Simulation summary

formula, case, method, remark, result
uncoated rutile-phase TiO2(110), "ordered monolayer of the thiol C11H24OS (R-SH → RS* + H*, R = 11-hydroxyundecyl, H* on a surface anion), 3.49 molecules per nm², 2 per cell", optB88-vdW on rev-vdW-DF2 geometries, "not checked against measurements; sensitive to the slab's thickness; protons moved, so the layer isn't quite the equation's product", "per-molecule reaction energy ΔE_r (from the uncoated surface and gaseous reactant, ΔE_r < 0 favorable) -2.27 eV"
bare ZnO(10-10) in the wurtzite structure, "ordered monolayer of the carboxylic acid C13H23F3O2 (R-COOH → RCOO* + H*, R = 12,12,12-trifluorododecyl, H* on a surface anion), 3.98 molecules per nm², 2 per cell", BEEF-vdW on rev-vdW-DF2 geometries, not checked against measurements, "per-molecule reaction energy ΔE_r (from the uncoated surface and gaseous reactant, ΔE_r < 0 favorable) -2.67 eV"
bare (111)-oriented rhodium surface, "ordered monolayer of the phosphonic acid C12H27O3P (R-PO(OH)2 → RPO3* + H2, R = dodecyl), 4.6 molecules per nm², 2 per cell", optB88-vdW on rev-vdW-DF2 geometries, not checked against measurements, "per-molecule reaction energy ΔE_r (from the uncoated surface and gaseous reactant, ΔE_r < 0 favorable) -2.22 eV"
bare (111)-oriented iridium surface, "ordered monolayer of the phosphonic acid C18H39O3P (R-PO(OH)2 → RPO3* + H2, R = octadecyl), 5.24 molecules per nm², 1 per cell", optB88-vdW on rev-vdW-DF2 geometries, not checked against measurements; a thicker slab probably binds a little more strongly, "per-molecule reaction energy ΔE_r (from the uncoated surface and gaseous reactant, ΔE_r < 0 favorable) -2.94 eV"
bare (111)-oriented aluminum surface, "ordered monolayer of C6H6O (R-OH → RO* + ½ H2, R = phenyl), 3.63 molecules per nm², 1 per cell", r2SCAN+rVV10 on rev-vdW-DF2 geometries, not checked against measurements; a thicker slab binds a little more weakly, "per-molecule reaction energy ΔE_r (from the uncoated surface and gaseous reactant, ΔE_r < 0 favorable) -1.32 eV"
bare (110)-oriented tantalum surface, "ordered monolayer of the amine C6H7N (R-NH2 → RNH2*, R = phenyl), 3.72 molecules per nm², 2 per cell", r2SCAN+rVV10 on rev-vdW-DF2 geometries, "not checked against measurements; a ring has leant over, and binds through its carbons", "per-molecule reaction energy ΔE_r (from the uncoated surface and gaseous reactant, ΔE_r < 0 favorable) -2.02 eV"
"Si(111), with one H on each top Si atom", "ordered monolayer of the alkene C9H10 (Si-H* + R-CH=CH2 → Si-CH2CH2R*, R = benzyl), 3.13 molecules per nm², 2 per cell", r2SCAN+rVV10 on rev-vdW-DF2 geometries, not checked against measurements, "per-molecule reaction energy ΔE_r (from the uncoated surface and gaseous reactant, ΔE_r < 0 favorable) -1.89 eV"
bare (110) surface of RuAl, "ordered monolayer of the sulfonic acid C6H6O3S (R-SO3H → RSO3* + ½ H2, R = phenyl), 3.99 molecules per nm², 2 per cell", BEEF-vdW on rev-vdW-DF2 geometries, not checked against measurements; r2SCAN+rVV10's magnetism here may be an artefact, "per-molecule reaction energy ΔE_r (from the uncoated surface and gaseous reactant, ΔE_r < 0 favorable) -1.59 eV; work function of the bare surface 4.91 eV"
bare (110) surface of NiAl, "ordered monolayer of the carboxylic acid C7H5F9O2 (R-COOH → RCOO* + ½ H2, R = 1H,1H,2H,2H-perfluorohexyl), 2.89 molecules per nm², 1 per cell", r2SCAN+rVV10 on rev-vdW-DF2 geometries, not checked against measurements, "per-molecule reaction energy ΔE_r (from the uncoated surface and gaseous reactant, ΔE_r < 0 favorable) -2.02 eV; work function of the bare surface 4.88 eV"